Simulation summary

Pd7Sn7Pb (Pm) | r2SCAN (remark: doubtful: the cells may differ in a second way, such as a distortion that only some of them made, so their differences needn't come from the stated change) | mean distance from Pb to its 5 nearest neighbours 2.846 Å